tetragonal Pd2NiSn [P4/mmm, no. 123]
functional: HSEsol
remark: doubtful: the average over energy may be far from the value at the Fermi level itself, and can even change the other way
DOS within ~0.2 eV of E_F: 0.322 states/eV per atom

tetragonal Fe3TlCd2 [P4/mmm, no. 123]
functional: DFT-LDA
formation energy: 0.51 eV/atom

trigonal Ga4NP3 [P3m1, no. 156], at p = 12 GPa
functional: GFN1-xTB (tight binding)
V/N: 17.9 Å^3/atom

orthorhombic Sr2Co3O5 [Cmmm, no. 65]
functional: GGA-PBEsol
remark: doubtful
formation energy: -1.65 eV/atom

monoclinic Cu2InGa4 [C2/m, no. 12], (100) plane strained biaxially by +1.5%
functional: GGA-PBEsol
remark: doubtful
energy difference ΔE with respect to the unstrained lattice: 1.736 meV/atom

LiCu2F6 [P321]
functional: LAK
net magnetization: 0.33 μB/atom

C12H24N2S2 [P-1], at 3 GPa
functional: HSE06+D3(BJ)
remark: doubtful: the cell isn't fully relaxed
electron effective mass: 2.62 m₀

tetragonal Ti3NbFe2 [P4/mmm, no. 123]
functional: HSE
remark: without LO-TO splitting
highest Γ-point phonon frequency: 371 cm-1